With DFT-HSE06, we obtain for a neutral Ni vacancy (site 2 of 5) in LaScNi10 in Pmmm (24-atom cell, from the pure elements) (remark: doubtful: it includes the strain energy of another functional's geometry) a formation energy of 1.41 eV.
Calculations on a neutral P vacancy (V(P)) (site 2 of 3) in GaAl5P3As3 in Pm (24-atom cell, from the pure elements) with DFT-PBEsol yield a formation energy of 3.77 eV.
Calculations on a neutral native Au interstitial (Au(i)) in AuSbTe2 in Cmmm (32-atom cell, from the pure elements) with DFT-PBEsol yield a formation energy of 1.33 eV.
With DFT-PBEsol, we obtain for neutral antisite Ga on the Sb sublattice (Ga(Sb)) in GaSb-I (32-atom cell, Sb-rich) a formation energy of 1.33 eV.